Simulation summary

| Formula | Symmetry | Case | Method | Result |
|---|---|---|---|---|
| TiCoSi | P-62m | - | MS-PBEl | density of states N(E) averaged over approximately EF ± 0.4 eV 0.622 states/eV per atom |
| TaMo3Se8 | Pmm2 | Cl substituting for Se (site 3 of 4), 1 in 16 | r2SCAN | density of states N(E) averaged over approximately EF ± 0.4 eV 0.366 states/eV per atom |
| corundum-type Ti2O3 | - | Re_Ti defect, 1 in 16 | MS0 | density of states N(E) averaged over approximately EF ± 0.4 eV 0.377 states/eV per atom |
| Ta4NiPt | I422 | - | PBEsol | density of states N(E) averaged over approximately EF ± 0.4 eV 0.805 states/eV per atom; Voigt–Reuss–Hill shear modulus 100.4 GPa; E_Hill 264.8 GPa; mixing energy relative to Ta2Ni and Ta2Pt in the I4/mcm structure -4.281 meV per atom; Poisson's ratio (Hill) 0.319; longitudinal wave velocity of the polycrystalline aggregate 4.766 km/s |